{"compound": "SrNiF6", "space_group": "R-3", "method": "r2SCAN+U", "net moment [μB per atom]": 0.00}
{"compound": "ordered In0.25Al0.75As", "space_group": "I-42m", "method": "DFT-r2SCAN", "net moment [μB per atom]": 0.00}
{"compound": "NaLi2BeAlS4", "space_group": "C2/m", "method": "r2SCANh", "net moment [μB per atom]": 0.00}
{"compound": "Ti2C", "space_group": "Fd-3m", "method": "DFT-r2SCAN", "net moment [μB per atom]": 0.00}
{"compound": "CuTaS2", "space_group": "P63/mmc", "method": "DFT-r2SCAN", "net moment [μB per atom]": 0.00}
{"compound": "RbAuS", "space_group": "Pnma", "method": "r2SCAN+rVV10", "net moment [μB per atom]": 0.00}
{"compound": "La2CuSnO6", "space_group": "P21/c", "method": "r2SCAN+rVV10", "net moment [μB per atom]": 0.00}
{"compound": "Ba2PCl", "space_group": "R-3m", "method": "DFT-PBE", "net moment [μB per atom]": 0.00}